Within r²SCAN, the (100) surface of HfZrO4 [P21] (15.3 Å film) is found to have a valence band maximum below the vacuum level of 7.53 eV.
Within GGA-PBEsol, V2TaNbO8 [C222] is found to have an average volume per atom of 12.0 Å³/atom.
The (010) surface of IrPtGeSi [Pmn21] (11.0 Å film) was studied in optB86b-vdW, where its calculated bandgap energy equals 0.00 eV.
Within SevenNet-l3i5+D3(BJ) (machine-learned potential), TiGe2O6 [C2] is found to have an incompressibility of 22 GPa.